Task: estimate the ωB97M-V//ωB97X-D3(BJ) result for the gas-phase dissociation i-C3F7I → CF3CICF3 + F (parent molecule: heptafluoro-2-iodopropane) (remark: not checked against measurements).
Answer: bond dissociation energy at 0 K 4.45 eV